Calculated properties

## W5Mo (space group #123)
hybrid DFT (HSE06) results
density of states within about 0.2 eV of the Fermi energy: 0.398 states/eV per atom

## delafossite PdCoO2 (space group #166), +2.4% (0001) biaxial strain
r²SCAN+SOC results
density of states within about 0.2 eV of the Fermi energy: 0.130 states/eV per atom
strain energy per atom: 14.33 meV atom⁻¹
average in-plane stress (σxx + σyy)/2 (tensile > 0): 8.952 GPa

## Ti2Rh6B (space group #225)
r²SCAN+D3(BJ) results
density of states within about 0.2 eV of the Fermi energy: 0.550 states/eV per atom

## L12 Pt3In (space group Pm-3m)
DFT (LDA) results
density of states within about 0.2 eV of the Fermi energy: 0.735 states/eV per atom
Fermi velocity averaged over the Fermi surface: 4.020 10⁵ m/s

## Pt5Cu (space group #65)
r²SCAN+SOC results
density of states within about 0.2 eV of the Fermi energy: 0.975 states/eV per atom

## ZrNiCuAl (space group #216)
WC results
density of states within about 0.2 eV of the Fermi energy: 0.444 states/eV per atom
Fermi velocity averaged over the Fermi surface: 3.763 10⁵ m/s

## A15 Ti3Ir (space group Pm-3n)
r²SCAN+SOC results
density of states within about 0.2 eV of the Fermi energy: 1.249 states/eV per atom

## V4Fe (space group #87), under 6 GPa pressure
DFT (r2SCAN) results
density of states within about 0.2 eV of the Fermi energy: 0.761 states/eV per atom

## AuPd (space group #141)
DFT (PBEsol) results
density of states within about 0.2 eV of the Fermi energy: 0.830 states/eV per atom
orientationally averaged unscreened plasma frequency: 4.858 eV
bare in-plane plasma frequency ωp,ab: 4.952 eV
Drude ħω_p (c-axis component): 4.665 eV
ρ × λ (directional average): 15.58 10⁻¹⁶ Ω m²
product of resistivity and electron mean free path in the ab plane: 15.17 10⁻¹⁶ Ω m²

## ordered ZrS1.5Te0.5 (space group #156)
hybrid DFT (HSE06) results
density of states within about 0.2 eV of the Fermi energy: 0.157 states/eV per atom

## AgLa2Y (space group #123)
optB88-vdW results
density of states within about 0.2 eV of the Fermi energy: 1.164 states/eV per atom

## RhPt5 (space group C2/m)
DFT (PBEsol) results
density of states within about 0.2 eV of the Fermi energy: 1.816 states/eV per atom
Voigt–Reuss–Hill shear modulus: 85.16 GPa
modulus of elasticity (Hill average): 232.7 GPa
polycrystalline Poisson's ratio ν (Hill average): 0.366
polycrystalline P-wave velocity: 4.470 km s⁻¹
transverse wave speed cT in a polycrystalline solid: 2.054 km s⁻¹

## TlAlO2 (space group #194)
DFT (r2SCAN) results
density of states within about 0.2 eV of the Fermi energy: 0.091 states/eV per atom

## TaRh2 (space group Cmmm)
DFT (LDA) results
density of states within about 0.2 eV of the Fermi energy: 0.504 states/eV per atom

## TaRuCoMg (space group #216), lattice parameters set to TaRuCoZn values
hybrid DFT (HSE06) results
density of states within about 0.2 eV of the Fermi energy: 0.153 states/eV per atom
largest local spin magnetic moment μ_spin: 1.106 Bohr magnetons

## Mo (space group Im-3m), +0.5% uniaxial strain along [110]
hybrid DFT (HSE06) results
density of states within about 0.2 eV of the Fermi energy: 0.443 states/eV per atom
Fermi velocity averaged over the Fermi surface: 9.687 10⁵ m/s

## Cu2ZnPbSe4 (space group #82), under 6 GPa pressure
optB88-vdW results
density of states within about 0.2 eV of the Fermi energy: 0.222 states/eV per atom

## Ti3Mo2Al (space group #123)
DFT (PBEsol) results
density of states within about 0.2 eV of the Fermi energy: 0.989 states/eV per atom
Voigt–Reuss–Hill shear modulus: 41.08 GPa
modulus of elasticity (Hill average): 113.2 GPa
stiffness matrix element C11: 239.4 GPa
stiffness matrix element C12: 122.3 GPa
stiffness matrix element C13: 110.4 GPa

## WTaRu6 (space group #187)
HSEsol results
density of states within about 0.2 eV of the Fermi energy: 0.926 states/eV per atom

## Sc2ZrN2 (space group #71)
mBEEF results
density of states within about 0.2 eV of the Fermi energy: 0.496 states/eV per atom

## Sc4As3S (space group #65), lattice parameters set to Sc4As3Se values
LAK results
density of states within about 0.2 eV of the Fermi energy: 0.242 states/eV per atom

## LaNiGa5 (space group #123)
WC results
density of states within about 0.2 eV of the Fermi energy: 0.416 states/eV per atom

## Ni5SnSb (space group #123), lattice parameters set to Pt5SnSb values
DFT (r2SCAN) results
density of states within about 0.2 eV of the Fermi energy: 0.751 states/eV per atom

## InGaTe (space group #156), under uniaxial strain of -2% in the [0001] direction
hybrid DFT (HSE06) results
density of states within about 0.2 eV of the Fermi energy: 0.199 states/eV per atom
Fermi velocity averaged over the Fermi surface: 6.736 10⁵ m/s
strain energy per atom: -0.390 meV atom⁻¹
uniaxial stress (tension positive): -0.066 GPa

## VSn (space group P6/mmm)
DFT (r2SCAN) results
density of states within about 0.2 eV of the Fermi energy: 0.772 states/eV per atom
orientationally averaged unscreened plasma frequency: 2.872 eV
bare in-plane plasma frequency ωp,ab: 3.308 eV
Drude ħω_p (c-axis component): 1.689 eV
ρ × λ (directional average): 17.30 10⁻¹⁶ Ω m²
product of resistivity and electron mean free path in the ab plane: 13.23 10⁻¹⁶ Ω m²

## PtCuAl2 (space group #187)
DFT (LDA) results
density of states within about 0.2 eV of the Fermi energy: 0.327 states/eV per atom

## Ru2Pt3Ag (space group #123)
hybrid DFT (HSE06) results
density of states within about 0.2 eV of the Fermi energy: 0.724 states/eV per atom
Voigt–Reuss–Hill shear modulus: 106.9 GPa
modulus of elasticity (Hill average): 278.6 GPa
stiffness matrix element C11: 451.7 GPa
stiffness matrix element C12: 127.5 GPa
stiffness matrix element C13: 167.8 GPa

## Nb2CrMn (space group #225), under uniaxial strain of +1% in the [001] direction
DFT (PBEsol) results
density of states within about 0.2 eV of the Fermi energy: 0.797 states/eV per atom
Fermi velocity averaged over the Fermi surface: 3.987 10⁵ m/s
strain energy per atom: 1.553 meV atom⁻¹
uniaxial stress (tension positive): 3.469 GPa

## ZrTiBSe (space group #187)
WC results
density of states within about 0.2 eV of the Fermi energy: 0.521 states/eV per atom

## infinite-layer SrCuO2 (space group #123), sheared by +4.5% between the [110] and [001] axes
DFT (PBEsol) results
density of states within about 0.2 eV of the Fermi energy: 0.176 states/eV per atom
Fermi velocity averaged over the Fermi surface: 6.815 10⁵ m/s
strain energy per atom: 4.434 meV atom⁻¹
τ: 2.446 GPa

## ordered Si0.5Ge0.125Sn0.375 (space group #25), +0.8% (010) biaxial strain
DFT (PBEsol) results
density of states within about 0.2 eV of the Fermi energy: 0.056 states/eV per atom
strain energy per atom: 1.385 meV atom⁻¹
average in-plane stress (σxx + σyy)/2 (tensile > 0): 1.081 GPa

## HfAl2 (space group #65)
DFT (PBEsol) results
density of states within about 0.2 eV of the Fermi energy: 0.325 states/eV per atom
Voigt–Reuss–Hill shear modulus: 82.84 GPa
modulus of elasticity (Hill average): 200.0 GPa
polycrystalline Poisson's ratio ν (Hill average): 0.207
polycrystalline P-wave velocity: 5.486 km s⁻¹
transverse wave speed cT in a polycrystalline solid: 3.335 km s⁻¹